Task: estimate the r2SCAN+rVV10 result for ZnSbO2Br (space group P21/m).
Answer: formation enthalpy -1.35 eV per atom

Task: estimate the r2SCAN meta-GGA result for Cu8ZnIn2 (space group Immm).
Answer: copper 3d density of states at the Fermi energy per eV per copper atom 0.092, zinc 3d density of states at the Fermi energy per eV per zinc atom 0.007, indium 5s density of states at the Fermi energy per eV per indium atom 0.090 and indium 5p density of states at the Fermi energy per eV per indium atom 0.40